TiNbCN(010) surface (space group C2/m, monoclinic), film thickness 4.6 Å by PET-MAD-S 1.6 (machine-learned potential) → specific surface energy 3.4 J/m²
B19 WIr(100) surface, film thickness 4.4 Å by r²SCAN → density of states within about 0.2 eV of the Fermi energy 0.835 states/eV per atom
vacancy-ordered double perovskite Cs2PbCl6 (space group Fm-3m), (111) surface, 12.5 Å film by GGA-PBE → computed energy gap 1.5 eV
wurtzite zinc telluride (space group P6_3mc, hexagonal) by PW91 (remark: doubtful: it includes the strain energy of another functional's geometry) → formation energy -0.5 eV per atom; vs lab value: ZnTe (F-43m): formation enthalpy -30 kcal/mol (298 K)
ordered W0.375Mo0.625N (space group Cm, monoclinic), neutral tungsten-on-molybdenum antisite defect (site 3 of 3), 32 atoms per supercell by r2SCAN+SOC → density of states within about 0.4 eV of the Fermi energy 0.349 states/eV per atom
ordered BiBr0.5I2.5 (space group Cm, monoclinic) by PBE+D3(BJ) (remark: doubtful) → orientationally averaged effective hole mass (harmonic average) 1.203 m_0
delta-tungsten mononitride(11-20) surface (space group P-6m2, hexagonal), film thickness 5.7 Å by r²SCAN → electron work function 4.6 eV; vs lab value: WN (phase not stated): work function 5 eV (capacitor top electrode material)
TiRh3 (space group Pm-3m, cubic), neutral rhodium-on-titanium antisite defect, 32 atoms per supercell by GGA-PBEsol → density of states within about 0.4 eV of the Fermi energy 0.876 states/eV per atom
Li3As (space group Fm-3m), (110) surface, 15.2 Å film by GGA-PBE → ionization potential (IP) 3.9 eV
AuGaAl(110) surface (space group P4mm, tetragonal), film thickness 6.5 Å by GGA-PBEsol → average distance from each atom to its closest neighbor 2.604 angstrom, film thickness t from the outermost nuclear positions 4.530 angstrom, smallest interatomic separation 2.536 angstrom
Y3AlO6(010) surface (space group Cm, monoclinic), film thickness 3.5 Å by GGA-PBEsol → computed energy gap 3.0 eV
IrTe2 (space group P-3m1) by LDA → density of states within about 0.2 eV of the Fermi energy 0.576 states/eV per atom, mean Fermi speed 5.989 10⁵ m/s